Computed values

Compound, Symmetry, System, experimental value, Method, Remark, Result
Sc2S3, Fddd, -, band gap 2.8 eV, DD-r²SCANH, -, computed bandgap energy 2.23 eV
Cd6SSe2Te3, Pm, -, -, MACE-MPA-0 (machine-learned potential), -, minimum optical phonon frequency ω_min at the Γ point (imaginary modes negative) 27.30 1/cm
In4SiO8, "C2/m, No. 12", -, -, PBEsol, without LO-TO splitting, highest optical phonon frequency at Γ 864 1/cm
Sc2HfInC, "P4/mmm, No. 123", +1% uniaxial strain parallel to [110], -, PBEsol, -, cell volume per atom 18.1 Å³/atom
ordered Ge0.625Si0.375, "R3m, No. 160", -, -, HSE06, -, a-axis lattice constant 3.949 angstrom; unit cell dimension c 38.68 angstrom; volumetric mass density 4.267 g/cm3; nearest-neighbor distance averaged over all atoms 2.405 angstrom; minimum distance from Si to its nearest neighbors 2.399 angstrom; d_max from Si to its first coordination shell 2.413 angstrom
double perovskite La2FeCoO6, "R-3, No. 148", -, -, HISS, -, harmonic mean of the directional hole effective masses 0.838 m_0; largest local magnetic moment (spin contribution) 4.170 μB
In2NP, "Pmc2_1, No. 26", -, -, r2SCAN, -, cell volume per atom 20.2 Å³/atom
Na3HgF6, "R3, No. 146", -, -, r2SCAN, -, E_form -2.26 eV per atom
TaMnIrAl, "F-43m, No. 216", -, -, r2SCAN, -, cell volume per atom 14.0 Å³/atom
Sr2BeAs2, "Cmc2_1, No. 36", -, -, HSE06, doubtful, computed E_g^dir 1.020 eV
WGe2, I4/mmm, -, -, PET-OMat-S (machine-learned potential), without LO-TO splitting, highest optical phonon frequency at Γ 256 1/cm
ordered KBa0.5Sr0.5I3, "R3, No. 146", -, -, SCAN+rVV10, -, cell volume per atom 49.1 Å³/atom